Calculated properties

HSE06 hybrid DFT gives F on O's site next to a vacancy of Al in α-Al2O3 [R-3c] (charge -1, spin 1/2, about C1 symmetry, nucleus: Al with 6 O at 1.82 to 2.01 Å, 1.87 Å from the atom with the most spin) a ²⁷Al C<sub>Q</sub> of -2.23 MHz, a quadrupole asymmetry parameter of 0.44, a spin density integrated over the atom's Voronoi cell of -0.004 electrons, a net s-electron spin within the atom's projector augmented-wave sphere of -0.002 electrons and an atomic p spin population ρ<sub>p</sub> (PAW sphere) of -0.004 electrons.
PBEsol on HSE06 geometries gives a silicon-on-nitrogen substitution (Si<sub>N</sub>) in wurtzite aluminum nitride (charge +1, spin 1, about Cs symmetry, nucleus: Al with 4 N at 1.86 to 2.27 Å and 1 Si at 2.41 Å, 2.41 Å from the atom with the most spin) a ²⁷Al C<sub>Q</sub> of 13.9 MHz and a spin density integrated over the atom's Voronoi cell of 0.103 electrons.